Computed values

Within optB88-vdW//rev-vdW-DF2, SiF overlayer on Rh(111) (1.01 nm² cell) is found to have a Ē_f per adsorbate (θ = 1.0 nm⁻², zero of energy: HF(g), SiH$_4$(g), H$_2$(g)) of -3.08 eV, a Ē_f per adsorbate (θ = 4.0 nm⁻², zero of energy: HF(g), SiH$_4$(g), H$_2$(g)) of -3.08 eV, a Ē_f per adsorbate (θ = 6.0 nm⁻², zero of energy: HF(g), SiH$_4$(g), H$_2$(g)) of -3.07 eV, a Ē_f per adsorbate (θ = 7.9 nm⁻², zero of energy: HF(g), SiH$_4$(g), H$_2$(g)) of -3.04 eV, a Ē_f per adsorbate (θ = 9.9 nm⁻², zero of energy: HF(g), SiH$_4$(g), H$_2$(g)) of -2.83 eV and a Ē_f per adsorbate (θ = 12.9 nm⁻², zero of energy: HF(g), SiH$_4$(g), H$_2$(g)) of -2.38 eV. atomic Cl adlayer on Cu(111) (0.9 nm² cell) was studied in rev-vdW-DF2 (remark: at best metastable in rev-vdW-DF2; lies above a mixture of thinner and denser layers in rev-vdW-DF2), where its mean energy of formation per adsorbate from Cl$_2$(g) at 11.1 per nm² equals -1.21 eV. Within RPBE//rev-vdW-DF2, an adlayer of NiCp on Ni/Si-terminated NiSi(010) (axes b < a < c) (1.16 nm² cell) (remark: not checked against measurements; the surface itself rearranges) is found to have an integral formation energy per adsorbate at 3.5 nm⁻², Ni(s)/CH$_4$(g)/H$_2$(g) references of 6.13 eV. Within RPBE//rev-vdW-DF2, an adlayer of atomic Si on Mo(110) (1.12 nm² cell) is found to have an E$_{form}$ per adsorbate (mean, 0.9 nm⁻², reference states SiH$_4$(g), H$_2$(g)) of -0.89 eV, an E$_{form}$ per adsorbate (mean, 2.7 nm⁻², reference states SiH$_4$(g), H$_2$(g)) of -0.94 eV, an E$_{form}$ per adsorbate (mean, 5.3 nm⁻², reference states SiH$_4$(g), H$_2$(g)) of -0.88 eV, an E$_{form}$ per adsorbate (mean, 8.0 nm⁻², reference states SiH$_4$(g), H$_2$(g)) of -0.79 eV, an E$_{form}$ per adsorbate (mean, 10.7 nm⁻², reference states SiH$_4$(g), H$_2$(g)) of -0.76 eV and an E$_{form}$ per adsorbate (mean, 14.3 nm⁻², reference states SiH$_4$(g), H$_2$(g)) of -0.67 eV. Within optB88-vdW//rev-vdW-DF2, an adlayer of CH on Co/Si-terminated CoSi(100) (1.17 nm² cell) (remark: not checked against measurements) is found to have an E$_{form}$ per adsorbate (mean, 0.9 nm⁻², reference states CH$_4$(g), H$_2$(g)) of 1.26 eV, an E$_{form}$ per adsorbate (mean, 3.4 nm⁻², reference states CH$_4$(g), H$_2$(g)) of 1.28 eV, an E$_{form}$ per adsorbate (mean, 5.1 nm⁻², reference states CH$_4$(g), H$_2$(g)) of 1.33 eV, an E$_{form}$ per adsorbate (mean, 6.8 nm⁻², reference states CH$_4$(g), H$_2$(g)) of 1.63 eV and an E$_{form}$ per adsorbate (mean, 10.2 nm⁻², reference states CH$_4$(g), H$_2$(g)) of 1.91 eV. Within r2SCAN+rVV10//rev-vdW-DF2, an adlayer of CHC on Al/Sc-terminated Al3Sc(111) (1.16 nm² cell) (remark: not checked against measurements) is found to have an E$_{form}$ per adsorbate (mean, 0.9 nm⁻², reference states CH$_4$(g), H$_2$(g)) of 3.14 eV. an adsorbed layer of SiF on Si-terminated CoSi$_2$(111) (1.12 nm² cell) was studied in r2SCAN+rVV10//rev-vdW-DF2 (remark: not checked against measurements; at best metastable in rev-vdW-DF2; lies above a mixture of thinner and denser layers in rev-vdW-DF2), where its Ē_f per adsorbate (θ = 12.6 nm⁻², zero of energy: HF(g), SiH$_4$(g), H$_2$(g)) equals -1.34 eV. H adatom overlayer on Al/Co-terminated CoAl(110) (0.91 nm² cell) was studied in rev-vdW-DF2 (remark: not checked against measurements), where its mean energy of formation per adsorbate from H$_2$(g) at 17.6 per nm² equals -0.45 eV, its mean energy of formation per adsorbate from H$_2$(g) at 19.7 per nm² equals -0.38 eV, its mean energy of formation per adsorbate from H$_2$(g) at 21.9 per nm² equals -0.29 eV and its mean energy of formation per adsorbate from H$_2$(g) at 23.0 per nm² equals -0.24 eV. layer of Cl adatoms on the Si-terminated (110) surface of Mo$_5$Si$_3$ (1.01 nm² cell) was studied in r2SCAN+rVV10//rev-vdW-DF2 (remark: not checked against measurements), where its mean energy of formation per adsorbate from Cl$_2$(g) at 1.0 per nm² equals -2.64 eV, its mean energy of formation per adsorbate from Cl$_2$(g) at 2.0 per nm² equals -2.61 eV, its mean energy of formation per adsorbate from Cl$_2$(g) at 3.0 per nm² equals -2.58 eV, its mean energy of formation per adsorbate from Cl$_2$(g) at 5.0 per nm² equals -2.39 eV, its mean energy of formation per adsorbate from Cl$_2$(g) at 6.0 per nm² equals -2.32 eV and its mean energy of formation per adsorbate from Cl$_2$(g) at 7.0 per nm² equals -2.23 eV. a layer of atomic bromine adsorbed on the nitrogen-terminated (10$\bar{1}$1) face of ε-TaN (1.12 nm² cell) was studied in rev-vdW-DF2 (remark: not checked against measurements), where its mean energy of formation per adsorbate from Br$_2$(g) at 7.1 per nm² equals -2.38 eV and its mean energy of formation per adsorbate from Br$_2$(g) at 8.0 per nm² equals -2.13 eV. Within optB88-vdW//rev-vdW-DF2, F-adsorbed PtSi(011) (Si termination, axis order b < a < c) (1.58 nm² cell) (remark: not checked against measurements; the surface itself rearranges; at best metastable in rev-vdW-DF2; may be far too high, as forms that rebuild the surface were set aside) is found to have a mean energy of formation per adsorbate from F$_2$(g) at 11.4 per nm² of -3.75 eV. Within RPBE//rev-vdW-DF2, an adlayer of CHC on Al-terminated θ-CuAl2(001) (1.46 nm² cell) (remark: not checked against measurements; the surface itself rearranges) is found to have an E$_{form}$ per adsorbate (mean, 2.7 nm⁻², reference states CH$_4$(g), H$_2$(g)) of 3.94 eV, an E$_{form}$ per adsorbate (mean, 6.2 nm⁻², reference states CH$_4$(g), H$_2$(g)) of 4.00 eV and an E$_{form}$ per adsorbate (mean, 10.9 nm⁻², reference states CH$_4$(g), H$_2$(g)) of 4.37 eV. an adlayer of MoCp on Si-terminated tetragonal MoSi2(112) (1.65 nm² cell) was studied in optB88-vdW//rev-vdW-DF2 (remark: not checked against measurements; a forced packing, past saturation), where its integral formation energy per adsorbate at 4.2 nm⁻², Mo(s)/CH$_4$(g)/H$_2$(g) references equals 4.36 eV and its integral formation energy per adsorbate at 4.8 nm⁻², Mo(s)/CH$_4$(g)/H$_2$(g) references equals 4.94 eV. a layer of adsorbed N atoms on Si-terminated ZrSi$_2$(021) (c < a < b setting) (0.92 nm² cell) was studied in RPBE//rev-vdW-DF2 (remark: not checked against measurements; the surface itself rearranges; at best metastable in rev-vdW-DF2; lies above a mixture of thinner and denser layers in rev-vdW-DF2), where its mean energy of formation per adsorbate from N$_2$(g) at 15.3 per nm² equals -0.49 eV. SiF overlayer on Ir(111) (1.03 nm² cell) was studied in optB88-vdW//rev-vdW-DF2, where its Ē_f per adsorbate (θ = 1.0 nm⁻², zero of energy: HF(g), SiH$_4$(g), H$_2$(g)) equals -3.24 eV, its Ē_f per adsorbate (θ = 3.9 nm⁻², zero of energy: HF(g), SiH$_4$(g), H$_2$(g)) equals -3.16 eV, its Ē_f per adsorbate (θ = 5.8 nm⁻², zero of energy: HF(g), SiH$_4$(g), H$_2$(g)) equals -3.08 eV, its Ē_f per adsorbate (θ = 7.8 nm⁻², zero of energy: HF(g), SiH$_4$(g), H$_2$(g)) equals -2.92 eV, its Ē_f per adsorbate (θ = 9.7 nm⁻², zero of energy: HF(g), SiH$_4$(g), H$_2$(g)) equals -2.72 eV and its Ē_f per adsorbate (θ = 10.7 nm⁻², zero of energy: HF(g), SiH$_4$(g), H$_2$(g)) equals -2.52 eV. an adlayer of atomic C on Sc/Si-terminated ScSi(010) (axes c < a < b) (1.16 nm² cell) was studied in RPBE//rev-vdW-DF2 (remark: not checked against measurements; the surface itself rearranges; lies above a mixture of thinner and denser layers in rev-vdW-DF2), where its E$_{form}$ per adsorbate (mean, 6.9 nm⁻², reference states CH$_4$(g), H$_2$(g)) equals 2.52 eV and its E$_{form}$ per adsorbate (mean, 8.6 nm⁻², reference states CH$_4$(g), H$_2$(g)) equals 2.45 eV. Within RPBE//rev-vdW-DF2, atomic Al adlayer on Ru(0001) (1.02 nm² cell) (remark: not checked against measurements; lies above a mixture of thinner and denser layers in rev-vdW-DF2) is found to have an average formation energy per adsorbed species at 3.9 per square nanometre, referred to solid aluminum of -0.71 eV, an average formation energy per adsorbed species at 5.9 per square nanometre, referred to solid aluminum of -0.90 eV and an average formation energy per adsorbed species at 7.9 per square nanometre, referred to solid aluminum of -0.89 eV. Within optB88-vdW//rev-vdW-DF2, γ-TiAl(110) (Al termination) with a CN adlayer (1.37 nm² cell) (remark: not checked against measurements; the surface itself rearranges; at best metastable in rev-vdW-DF2; lies above a mixture of thinner and denser layers in rev-vdW-DF2; may be far too high, as forms that rebuild the surface were set aside) is found to have a Ē_f per adsorbate (θ = 10.2 nm⁻², zero of energy: CH$_4$(g), NH$_3$(g), H$_2$(g)) of 1.31 eV and a Ē_f per adsorbate (θ = 13.9 nm⁻², zero of energy: CH$_4$(g), NH$_3$(g), H$_2$(g)) of 1.46 eV. Within RPBE//rev-vdW-DF2, an adlayer of atomic F on Si/Ti-terminated C54-TiSi2(131) (axes a < b < c) (1.11 nm² cell) (remark: not checked against measurements; the surface itself rearranges; at best metastable in rev-vdW-DF2; may be far too high, as forms that rebuild the surface were set aside) is found to have a mean energy of formation per adsorbate from F$_2$(g) at 18.1 per nm² of -3.16 eV. CH$_3$O* on Al/Ni-terminated NiAl(110) (0.94 nm² cell) was studied in optB88-vdW//rev-vdW-DF2 (remark: not checked against measurements; the surface itself rearranges; at best metastable in rev-vdW-DF2), where its Ē_f per adsorbate (θ = 11.7 nm⁻², zero of energy: CH$_4$(g), H$_2$O(g), H$_2$(g)) equals 0.46 eV. Within optB88-vdW//rev-vdW-DF2, a layer of Br adatoms on the Si-terminated HfSi(210) surface (b < c < a setting) (1.07 nm² cell) (remark: not checked against measurements) is found to have a mean energy of formation per adsorbate from Br$_2$(g) at 0.9 per nm² of -2.34 eV, a mean energy of formation per adsorbate from Br$_2$(g) at 1.9 per nm² of -2.33 eV, a mean energy of formation per adsorbate from Br$_2$(g) at 2.8 per nm² of -2.30 eV, a mean energy of formation per adsorbate from Br$_2$(g) at 3.7 per nm² of -2.28 eV, a mean energy of formation per adsorbate from Br$_2$(g) at 5.6 per nm² of -2.13 eV and a mean energy of formation per adsorbate from Br$_2$(g) at 6.5 per nm² of -2.06 eV. layer of I adatoms on the Al-terminated (110) surface of Al$_3$Ti (1.4 nm² cell) was studied in rev-vdW-DF2 (remark: not checked against measurements), where its mean energy of formation per adsorbate from I2(g) at 0.7 per nm² equals -1.59 eV, its mean energy of formation per adsorbate from I2(g) at 2.1 per nm² equals -1.61 eV, its mean energy of formation per adsorbate from I2(g) at 2.9 per nm² equals -1.61 eV, its mean energy of formation per adsorbate from I2(g) at 3.6 per nm² equals -1.62 eV, its mean energy of formation per adsorbate from I2(g) at 4.3 per nm² equals -1.62 eV and its mean energy of formation per adsorbate from I2(g) at 5.0 per nm² equals -1.56 eV. Within RPBE//rev-vdW-DF2, atomic N adlayer on W(110) (1.14 nm² cell) (remark: the surface itself rearranges; a forced packing, past saturation) is found to have a mean energy of formation per adsorbate from N$_2$(g) at 16.7 per nm² of -0.45 eV. a layer of I adatoms on the Si-terminated TiSi(210) surface (b < c < a setting) (0.97 nm² cell) was studied in rev-vdW-DF2 (remark: not checked against measurements), where its mean energy of formation per adsorbate from I2(g) at 1.0 per nm² equals -1.60 eV, its mean energy of formation per adsorbate from I2(g) at 3.1 per nm² equals -1.65 eV, its mean energy of formation per adsorbate from I2(g) at 4.1 per nm² equals -1.67 eV, its mean energy of formation per adsorbate from I2(g) at 5.1 per nm² equals -1.57 eV, its mean energy of formation per adsorbate from I2(g) at 6.2 per nm² equals -1.52 eV and its mean energy of formation per adsorbate from I2(g) at 7.2 per nm² equals -1.47 eV.